In2Al3As3Sb2 (space group #44) was studied in OFR2 (remark: doubtful: it includes the strain energy of another functional's geometry), where its formation energy equals -0.32 eV/atom.
Within LDA, Ba2SrGaO (space group #123) is found to have a formation energy of -1.48 eV/atom.
SrCu6F8 (space group #148) was studied in LAK (remark: doubtful: it includes the strain energy of another functional's geometry), where its formation energy equals -1.93 eV/atom.
Zr3C2 (space group P4/mbm) was studied in PBEsol, where its formation energy equals -0.33 eV/atom.
Within LDA, Pb3ZnS4 (space group #215) is found to have a formation energy of -0.40 eV/atom.
Tl2NbBr2I4 (space group #139) was studied in PBEsol, where its formation energy equals -0.79 eV/atom.
CeCoNiBi2 (space group P4/nmm) was studied in SevenNet-l3i5 (machine-learned potential), where its formation energy equals -0.23 eV/atom.
La2NiAgGe4 (space group #38) was studied in mBEEF (remark: doubtful: it includes the strain energy of another functional's geometry), where its formation energy equals -0.70 eV/atom.
NiZnAs (space group #129) was studied in AM05 (remark: doubtful: it includes the strain energy of another functional's geometry), where its formation energy equals -0.20 eV/atom.
Cu2HgSnSe4 (space group I-4) was studied in PBEsol, where its formation energy equals -0.26 eV/atom.
Within r2SCAN+D3(BJ), Ti2SiBiTe2 (space group #115) is found to have a formation energy of -0.39 eV/atom.
RuF2I2 (space group #65) was studied in r2SCAN+rVV10 (remark: not the ground state; doubtful: it relaxed to a cell whose proportions differ from the given one's by over 8%), where its formation energy equals -1.22 eV/atom.
Within PBEsol, B3Al5As3P5 (space group #160) is found to have a formation energy of -0.19 eV/atom.
TaMoFe4 (space group P-3m1) was studied in PBEsol (remark: doubtful), where its formation energy equals -0.16 eV/atom.
Within revTPSS, Cs2Cd2AsBi (space group #99) is found to have a formation energy of -0.35 eV/atom.
Within PBEsol+D3, Cs3KRb2Te6 (space group #44) (remark: doubtful: it includes the strain energy of another functional's geometry) is found to have a formation energy of -0.87 eV/atom.